{"formula": "amorphous InGaZnO₄ generated with a cooling rate of 270 K/ps", "case": "Zn atom (neighbours O at 1.91, 1.95 and 2.00 Å; H at 1.69 Å; nearest metal Zn at 3.02 Å; 1.69 Å from the defect) at an O vacancy holding one H (charge -1; as H on metal; the missing O was bonded to 2 In and 2 Zn; nearest metals Zn at 1.7 Å, Zn at 1.9 Å, In at 2.7 Å, In at 2.7 Å and Ga at 3.2 Å)", "xc": "HSE06 on r²SCAN geometries", "remark": "such values missed their lab check; a learned potential made the glass; metals trap two of the electrons, and in HSE06 such forms are almost never as stable as charge +1; includes a lasting rearrangement of the glass", "quadrupole coupling C_Q of ⁶⁷Zn [MHz]": -17.4, "field-gradient asymmetry η": 0.27}